Calculated properties

[r²SCAN] MnAlGe (manganese aluminum germanide) (No. 8): resistivity–mean free path product along the worst axis = 41.7 ×10⁻¹⁶ Ω m²
[r²SCAN] Fe5Co4Ge (C2/m): resistivity–mean free path product along the worst axis = 16.9 ×10⁻¹⁶ Ω m², transport spin polarization = 88 %
[r²SCAN] La-Pd-Cu-Al compound LaPd4Cu2Al (No. 166): resistivity–mean free path product along the worst axis = 14.9 ×10⁻¹⁶ Ω m²
[r²SCAN] Rh-Au-Zn compound Rh2AuZn9 (No. 123): resistivity–mean free path product along the worst axis = 20.8 ×10⁻¹⁶ Ω m²
[r2SCAN+rVV10] AgMg2GeSe4 (I-42m): resistivity–mean free path product along the worst axis = 141 ×10⁻¹⁶ Ω m², transport spin polarization = -15 %
[r²SCAN] Ti3FePd2Al3 (P-62m): resistivity–mean free path product along the worst axis = 46.7 ×10⁻¹⁶ Ω m², transport spin polarization = -4 %
[r²SCAN] Y-Co-Ga compound YCoGa2 (No. 65): resistivity–mean free path product along the worst axis = 58.7 ×10⁻¹⁶ Ω m²
[r²SCAN] Ta-V-Mo compound Ta3VMo8 (No. 71): resistivity–mean free path product along the worst axis = 10.6 ×10⁻¹⁶ Ω m²
[r²SCAN] LaY3Pd12 (P4/mmm): resistivity–mean free path product along the worst axis = 21.9 ×10⁻¹⁶ Ω m²
[r²SCAN] Ca-Ir-Cu-Sn compound Ca2IrCu3Sn4 (No. 115): resistivity–mean free path product along the worst axis = 36.6 ×10⁻¹⁶ Ω m²
[r²SCAN] Ca-La-Cu compound CaLa2Cu (No. 63): resistivity–mean free path product along the worst axis = 32.6 ×10⁻¹⁶ Ω m²
[r²SCAN] Ta-Nb-Ir compound TaNb4Ir5 (No. 123): resistivity–mean free path product along the worst axis = 8.17 ×10⁻¹⁶ Ω m²
[r²SCAN] Hf4Ti2Ga3C3 (hafnium titanium gallium carbide) (No. 15): resistivity–mean free path product along the worst axis = 65.1 ×10⁻¹⁶ Ω m²
[r²SCAN] La-Y-Co compound LaY3Co (No. 12): resistivity–mean free path product along the worst axis = 34.0 ×10⁻¹⁶ Ω m², transport spin polarization = -10 %
[r²SCAN] Y3Ag2Au (P-3m1): resistivity–mean free path product along the worst axis = 14.3 ×10⁻¹⁶ Ω m²
[r²SCAN] TiTa14Ru (Cmmm): resistivity–mean free path product along the worst axis = 10.5 ×10⁻¹⁶ Ω m², transport spin polarization = 2 %
[r²SCAN] Pd-Al compound Pd13Al2 (No. 2): resistivity–mean free path product along the worst axis = 14.5 ×10⁻¹⁶ Ω m²
[r²SCAN] Sr-Ca-Rh compound SrCa3Rh (No. 6): resistivity–mean free path product along the worst axis = 46.4 ×10⁻¹⁶ Ω m², transport spin polarization = -16 %
[r²SCAN] La-Co compound La3Co (No. 62): resistivity–mean free path product along the worst axis = 39.6 ×10⁻¹⁶ Ω m², transport spin polarization = 22 %
[r2SCAN+rVV10] SbP2 (No. 12): resistivity–mean free path product along the worst axis = 118 ×10⁻¹⁶ Ω m²
[r2SCAN+rVV10] Bi4AuTe7 (bismuth gold telluride) (No. 164): resistivity–mean free path product along the worst axis = 105 ×10⁻¹⁶ Ω m²
[r²SCAN] Ta4FeAs (tantalum iron arsenide) (No. 124): resistivity–mean free path product along the worst axis = 34.3 ×10⁻¹⁶ Ω m², transport spin polarization = 5 %
[r²SCAN] Mg-Rh compound Mg3Rh5 (No. 65): resistivity–mean free path product along the worst axis = 17.6 ×10⁻¹⁶ Ω m²
[r²SCAN] CaMn2Si2 (I4/mmm): resistivity–mean free path product along the worst axis = 43.5 ×10⁻¹⁶ Ω m²